Calculated properties

TiAuAlGa (Pmmm); r2SCAN meta-GGA; average volume per atom: 15.8 Å³ per atom
Ca6RhPt (Amm2), neutral Ca interstitial, 24-atom cell; HISS; DOS within ~0.4 eV of E$_F$: 0.495 states/eV per atom
In4GaAl3Sb8 (R3m), Pb substituting for In (site 1 of 2), 1 in 8; r2SCAN meta-GGA; unit-cell edge length a: 9.028 Å; unit-cell edge length c: 22.17 Å; average nearest-neighbor distance at the 4-coordinate dopant site: 2.934 Å; relative variation of the volume per atom: 1.331 %
A15 niobium-tin, Zn dopant on a Sn site, site fraction 1/8; r2SCAN meta-GGA; substitution energy: 1.16 eV
(11$\bar{2}$0)-oriented CdHg$_2$Zn$_2$Se$_5$ surface (R3m), film 6.3 angstroms in thickness; r2SCAN meta-GGA; γ$_{surf}$: 0.29 J m-2
SrLaCo$_2$O$_5$ (P4/mmm); r2SCAN meta-GGA; DOS within ~0.4 eV of E$_F$: 0.501 states/eV per atom; spin polarisation of the electronic states near the Fermi level: -69.15 %; largest atomic spin magnetic moment: 2.393 μB
Sr$_4$Ca$_3$Zn$_2$ (C2/m); HSE06 hybrid DFT; theoretical band-gap energy: 0.00 eV
(010)-oriented LiMnF$_4$ surface (P2$_1$/c), film 11.6 angstroms in thickness; r2SCAN meta-GGA; magnetic moment per atom: 0.67 Bohr magnetons per atom
CaLa$_3$In$_{12}$ (P4/mmm), neutral La-site vacancy (site 1 of 2), simulation box of 32 atoms; DFT (PBEsol); DOS within ~0.4 eV of E$_F$: 0.544 states/eV per atom
A15 Nb$_3$Au, Zr dopant on an Au site, 25% Zr doping; vdW-DF-cx; DOS within ~0.4 eV of E$_F$: 1.072 states/eV per atom
Sc3NiC4 (Immm), (100) surface, 8.5 Å film; r2SCAN+rVV10; γ$_{surf}$: 2.54 J m-2
(100)-oriented CaPd$_2$PAs surface (I4mm), film 6.3 angstroms in thickness; PET-OMat-S (machine-learned potential); γ$_{surf}$: 0.76 J m-2